compound; symmetry; case; functional; remark; result
the gas-phase dissociative electron attachment e⁻ + BMe2(OSiH3) → BMe(OSiH3)⁻ (rearranged) + CH3; -; -; CCSD(T)//ωB97X-D3(BJ); not checked against measurements; thermochemical threshold Eth(0 K) 2.50 eV
ordered Hf0.5Zr0.5O2; Pc; Ta_{Hf}–C_{O} pair, C1-symmetry defect of charge -1 at a 4-fold coordinated oxygen site, polar orthorhombic structure with alternating (001) layers of hafnium and zirconium; HSE06 at r²SCAN's lattice; -; d(C–Ta) at the defect 1.935 angstrom
an isolated pair of neutral Sr and Pd atoms; -; lowest electronic state found, head-on collision, by centre-of-mass energy; scalar-relativistic CCSD(T); "not checked against measurements; less sure, as one determinant describes the pair poorly"; distance of closest approach at 1000 eV 0.672 angstrom
porous OSG (SiCOH) with CH3/Si = 2/3 (Si27C18O45H54 cell); -; reaction Si-O + HF → Si-F + H-O of one molecule with one Si-O bond, lowest of all such bonds tested; rev-vdW-DF2 on r²SCAN+rVV10 geometries; "the same calculation in r2SCAN+rVV10 missed its lab check on reaction energies; the glass is a bond-switching model"; overall reaction energy from the free gas molecule and guest-free glass to the product (negative if downhill) -0.63 eV
2H-aluminum nitride; -; P_{Al} defect, charge state -2, off-center P, free-carrier scattering neglected, defect concentration 1×10²⁰ cm⁻³, directionally averaged; PBEsol (partly with r²SCAN force constants) + T-matrix and Boltzmann transport; "the same calculation in r2SCAN missed its lab check on dopants that give free carriers; the defect's scattering is probably a little low"; "relative reduction in κph (300 K) 73 %; additional thermal resistivity at 300 K 8.7 m K/kW"
a single Mo adatom on Cu(100) with Ir in a quarter of its top layer; -; -; r²SCAN+rVV10; "the adatom is metastable, as it's lower once it enters or rearranges the surface; functionals disagree on its spin; the added element's arrangement is assumed"; energy change on exchange with a surface atom -0.973 eV
wz-GaN:Be,Si with 8.33% Be and 8.33% Si as percentages of all cation sites; -; fully relaxed Ga40Be4Si4N48 supercell, one special quasi-random structure; r²SCAN+rVV10; not checked against measurements; "a lattice parameter 3.129 angstrom; lattice parameter c 5.098 angstrom"
the gas-phase reaction AlEt3 + HF → AlEt2F + C2H6; -; -; ωB97M(2)//PBE0-D3(BJ); "not checked against measurements; the reactants first form a complex; the barrier from the reactants' complex may be much higher"; ΔH‡ (298 K), one step, relative to separated reactants -23.4 kJ/mol
substitutional N on the O site in amorphous In-Ga-O (In:Ga = 3:1); -; in place of an O atom that was bonded to two Ga (1.89, 1.98 Å) and two In (2.15, 2.45 Å); r2SCAN meta-GGA; "a learned potential made the glass; not checked against measurements, and a related check on crystals missed; one site in one model"; ε(-/+) − Ev 1.04 eV
aqueous equilibrium [La(H2O)9]³⁺ + Cl⁻ ⇌ [LaCl(H2O)7]²⁺ + 2 H2O; -; -; ωB97M-V/SMD//B3LYP-D4 with 12 explicit outer waters; "this method missed its lab check; the method's mean absolute error on like measurements is 1.8 log units; a species may have a lower form"; "log K for binding at 25 °C -3.0; standard free energy of reaction (ΔG°_r, 25 °C) 17.2 kJ/mol"
NbN (niobium mononitride); P-6m2; vacancy-mediated Cu diffusion, N-site substitutional–vacancy pair, vacancy also on the N site; RPBE on r²SCAN geometries; "not checked against measurements; activation energies built on it missed their lab check"; "activation energy for migration within the (001) plane 2.46 eV; upper bound on the migration barrier for three-dimensional diffusion 4.72 eV; E_saddle,max (solute hops) − E_min (solute–vacancy pair) 0.55 eV"
aqueous conversion of [Zr(C2O4)(H2O)6]²⁺ (dodecahedral, singlet, ligand bound by 2 carboxyl O) to [Zr(C2O4)(H2O)5]²⁺ (capped trigonal prismatic, singlet, ligand bound by 2 carboxyl O); -; "balanced by liquid water; ligand, in any protonation state: oxalate"; PBE0-D3(BJ)/SMD//B3LYP-D4 with no outer waters; not checked against measurements; standard ΔG at 25 °C 7.1 kJ/mol
aqueous species MnO4²⁻; -; tetrahedral, doublet; ωB97M-V/SMD//B3LYP-D4 with no outer waters; -; "Mn IAO atomic charge 1.52 e; mean q_IAO per oxo ligand -0.88 e; unpaired spin population on the Mn atom 0.93"
gas-phase reaction W(OH)6 → W(OH)5 + OH; -; -; a collision-limit estimate on CCSD(T)//PBE0-D3(BJ); not checked against measurements; "upper-limit estimate of log10(k∞ / s⁻¹) at T = 200 °C -16.7; upper-limit estimate of log10(k∞ / s⁻¹) at T = 300 °C -10.6; upper-limit estimate of log10(k∞ / s⁻¹) at T = 400 °C -6.3"
alpha-aluminum oxide; R-3c; C_{Al} defect, charge +3, spin 1, about C1 symmetry, nucleus: O with 3 Al at 1.79 to 1.86 Å, 2.67 Å from the atom with the most spin; PBEsol on HSE06 geometries; -; "¹⁷O A_iso -5.46 MHz; anisotropic part b of the ¹⁷O hyperfine interaction (A∥ = a_iso + 2b) -8.69 MHz; ¹⁷O CQ 2.44 MHz; Voronoi atomic spin population ρ 0.132 electrons"
dissociative attachment process e + MoOCl3 → Cl⁻ + MoOCl2 in the gas phase; -; -; PBE0-D3(BJ)//ωB97X-D3(BJ); not checked against measurements; thermochemical threshold Eth(0 K) -0.18 eV
single-silanol-terminated (101) surface of α-cristobalite SiO2 with a hydroxyl density of 4.9 nm⁻²; -; "etch step (*O)3Zr(OH) + HF(g) + H2O(g) → (*O)3ZrF + H2O(g) + H2O(g) (HF replacing OH, with H2O as the proton's relay; Zr in place of the reacting Si atom), cell area 1.63 nm²"; RPBE//r²SCAN+rVV10; not checked against measurements; "energy of the separated products relative to the separated reactants -0.69 eV; relative energy of the adsorbed product state (separated reactants = 0) -1.28 eV; energy to remove the two co-adsorbed product molecules to the gas phase 0.59 eV"
4H-SiC; P63mc; Pb on C's site, 4H polytype, hexagonal (h) C site, neutral; r2SCAN meta-GGA; -; "lead–silicon distance for the 3 closest silicon neighbors 2.30 angstrom; Pb–Si stretching force constant for the 3 nearest Si neighbors 17.7 eV/Å²; Pb–Si distance (4th nearest Si atom) 2.31 angstrom; Pb–Si stretching force constant for the 4th nearest Si atom 16.4 eV/Å²"
gaseous NI2; -; name: nitrogen diiodide; ωB97M-V without VV10//ωB97X-D3(BJ); -; electric dipole moment 1.19 D
Si(111), with one H on each top Si atom; -; reaction Si-H* + AlMe2(OiPr) → Si-AlMe(OiPr)* + CH4 (ligand exchange on a hydrogen-ended surface), 1.15 nm² cell; r²SCAN+rVV10; its k-points omit Γ, so the gap may be too wide; slab ε_LUMO referenced to the vacuum level (after the step, any evolved gas removed) -3.15 eV
Mo(110)/a-SiO2/Mo(110) (+1.8 O/nm²); -; "Si atom (bonded to 4 O at 1.61 to 1.68 Å; 4.5 Å into the amorphous SiO2 from the electrode's outer plane) in a stack"; r2SCAN meta-GGA; "one small model of the interface; the stack has a lower, rebuilt form"; "Bader charge on Si in the ground state 3.33 e; occupancy gain of the atom carrying the core hole (states within about ±1 eV of EF) 0.03"
free pair of neutral nitrogen and scandium atoms; -; head-on impact, CM-frame energies, lowest electronic state obtained; scalar-relativistic MP2; not checked against measurements; "distance of closest approach at 1 eV 1.256 angstrom; distance of closest approach at 3 eV 1.204 angstrom; distance of closest approach at 10 eV 1.085 angstrom; distance of closest approach at 100 eV 0.730 angstrom; distance of closest approach at 1000 eV 0.3415 angstrom; distance of closest approach at 3000 eV 0.209 angstrom"
GaN(10-10) fully covered with Ga-OH and N-H groups (one OH per top Ga, one H per top N); -; "surface Ga atom (bonded to 4 N; 2.6 Å below the surface's top heavy atom; one of 6 alike)"; r²SCAN on r²SCAN+rVV10 geometries; -; "Bader charge on Ga in the ground state 1.63 e; q_Bader(Ga) with the core hole (hole charge included) 1.97 e"
ligand substitution [Mn(H2O)6]²⁺ + HO2⁻ ⇄ [Mn(HO2)(H2O)5]⁺ + H2O in aqueous medium; -; ligand, in any protonation state: peroxide; PBE0-D3(BJ)/SMD//B3LYP-D4 with 12 explicit outer waters; "the same calculation in ωB97M-V/SMD missed its lab check; the method's mean absolute error on like measurements is 2.2 log units"; log K for binding at 25 °C 3.0
wz-AlN:Ca,Si with 8.33% Ca and 8.33% Si as percentages of all cation sites; -; film orientation (0001), +1% biaxial strain, single quasi-random Al40Ca4Si4N48 supercell, lowest unconstrained path located for switching 48 formula units; DFT (PBEsol); not checked against measurements; switching barrier Eb 73.5 meV per formula unit
aqueous conversion of [Zr(C2H3O2)(OH)3(H2O)2] (distorted octahedral, singlet, ligand bound by 1 carboxyl O) to [Zr(C2H3O2)(OH)3(H2O)2] (pentagonal bipyramidal, singlet, ligand bound by 2 carboxyl O); -; ligand, in any protonation state: acetate; ωB97M-V/SMD//B3LYP-D4 with no outer waters; not checked against measurements; standard ΔG at 25 °C 5.6 kJ/mol
BN (boron nitride); F-43m; Na_{B} defect, q = -2, defect density 1×10²⁰ cm⁻³, without phonon-carrier scattering; HSE06 (partly with r²SCAN force constants) + T-matrix and Boltzmann transport; "the same calculation in r2SCAN missed its lab check on dopants that give free carriers; the defect's scattering is probably a little low"; "κph at T = 200 K 639 W m-1 K-1; κph at T = 400 K 310 W m-1 K-1; κph at T = 600 K 259 W m-1 K-1"
GaMe3 adsorbed on Ge(100)-(2×1), with one Cl on each dimer atom; -; molecular adsorbate, areal density 0.78 nm⁻²; r²SCAN+rVV10; "not checked against measurements; at best metastable, as a reacted form is lower in r2SCAN+rVV10"; binding energy to the surface (negative if bound) -0.37 eV
Al3Ni; Pnma; Al vacancy; RPBE + transition-state theory with r²SCAN vibrations; the same calculation in r2SCAN missed its lab check on diffusion in compounds; log10 Dd ∥ a (defect diffusivity in cm²/s, T = 300 °C) -6.7
fully strained (unrelaxed in-plane) epitaxial Re layer on Al(110); -; -; rev-vdW-DF2; the same calculation in r2SCAN+rVV10 missed its lab check on wetting; "formation energy per atom of monolayer 1 relative to the unstrained bulk metal (negative = wetting) 1.29 eV; per-atom energy of added monolayer 2 with the unstrained bulk metal as zero 0.39 eV; per-atom energy of added monolayer 3 with the unstrained bulk metal as zero -0.18 eV; surface energy change Δγ at 1 ML, with the film metal referenced to its bulk 1.79 J/m²; first-layer binding energy per atom with respect to isolated gas-phase atoms (positive if bound) 6.79 eV; energy per atom to bury the first monolayer beneath the top substrate layer -1.25 eV"
pseudomorphic Zn on clean MgO(100); -; -; rev-vdW-DF2; the same calculation in r2SCAN+rVV10 missed its lab check on wetting; "formation energy per atom of monolayer 1 relative to the unstrained bulk metal (negative = wetting) 0.59 eV; per-atom energy of added monolayer 2 with the unstrained bulk metal as zero 0.19 eV; per-atom energy of added monolayer 3 with the unstrained bulk metal as zero 0.06 eV; surface energy change Δγ at 1 ML, with the film metal referenced to its bulk 1.08 J/m²; first-layer binding energy per atom with respect to isolated gas-phase atoms (positive if bound) 0.51 eV"
gas-phase reaction Al(iPr-amd)(CH3)2 → Al(CH3CH(CH3)NC(CH2)NCH(CH3)CH3)(CH3) + CH4; -; iPr-amd: N,N'-diisopropylacetamidinate; ωB97M-V//PBE0-D3(BJ); not checked against measurements; 298 K enthalpy of reaction 139.7 kJ/mol